Calculated properties

At the r2SCAN+rVV10 level, TiO₂(110) (P4₂/mnm) covered by cubic ErMg(110) (remark: this method failed a lab check: work of separation) shows a work of separation of 2.96 J/m².
According to r2SCAN+rVV10, tetragonal LaOF(101) covered by trigonal MgCl₂(0001) has a work of separation of 0.222 J/m², a shortest distance across of 3.03 Å and an interface dipole of -0.204 eV.
At the r2SCAN+rVV10 level, orthorhombic Sb₂Se₃(100) covered by orthorhombic Y₃Ge₅(001) (remark: this method failed a lab check: work of separation) shows a work of separation of 0.467 J/m².
At the r2SCAN+rVV10 level, Fm-3m Pd(110) on P-4m2 Ga2AsP(100) [zincblende (110)] (remark: this method failed a lab check: work of separation) shows a work of separation of 3.04 J/m².
At the r2SCAN+rVV10 level, tetragonal Ta₅Ge₃(110) covered by W(110) (Pm3̄n) shows a work of separation of 5.64 J/m², a shortest distance across of 2.60 Å and a contact potential of 0.0113 eV.
At the r2SCAN+rVV10 level, Sb(0001) deposited on TaN-terminated Ta₂N(1̄21̄1) shows a work of separation of 1.50 J/m² and a spacing of 2.29 Å.
According to r2SCAN+rVV10, cubic Ge(111) covered by tetragonal ThCl₄(101) has a work of separation of 0.410 J/m², a shortest distance across of 2.47 Å and an interface dipole of 0.0877 eV.
According to r2SCAN+rVV10, cubic ZnSe(100) covered by hexagonal Dy(101̄0) (remark: this method failed a lab check: work of separation) has a work of separation of 2.56 J/m².
At the r2SCAN+rVV10 level, tetragonal AlInP₂(001) [zincblende (100)] covered by orthorhombic SiS₂(010) shows a work of separation of 0.322 J/m², a shortest distance across of 3.13 Å and an interface dipole of -0.693 eV.
At the r2SCAN+rVV10 level, hexagonal ZrB₂(101̄1) covered by cubic Li(110), coincidence cell 2 shows a work of separation of 2.21 J/m², a shortest distance across of 2.21 Å and a contact potential of -0.787 eV.
According to r2SCAN+rVV10, Pm-3m PaIr3(111) on Fm-3m Au(111) has a work of separation of 3.27 J/m², a shortest distance across of 2.91 Å and a contact potential of -0.687 eV.
At the r2SCAN+rVV10 level, monoclinic SrNb₂O₆(101) covered by hexagonal InGaO₃(0001) shows a work of separation of 1.42 J/m², a shortest distance across of 1.83 Å and an interface dipole of -0.357 eV.
According to r2SCAN+rVV10, Pm-3m AuZn(110) on P63/mmc Ru(10-10) has a work of separation of 3.68 J/m², a shortest distance across of 2.55 Å and a contact potential of 0.0746 eV.
According to r2SCAN+rVV10, hexagonal Hf₂S(101̄0) covered by tetragonal Sn(101), coincidence cell 2 has a work of separation of 1.81 J/m², a shortest distance across of 2.83 Å and a contact potential of -0.182 eV.
At the r2SCAN+rVV10 level, Fdd2 Ba3P4(010) on Fm-3m MgO(100), fit 2 shows a work of separation of 0.422 J/m², a shortest distance across of 2.83 Å and an interface dipole of -0.141 eV.
At the r2SCAN+rVV10 level, tetragonal BaSrTi₂O₆(110) [perovskite (100)] covered by tetragonal Pb₂ZrTiO₆(110) [perovskite (100)] shows a work of separation of 2.44 J/m² and a shortest distance across of 2.18 Å.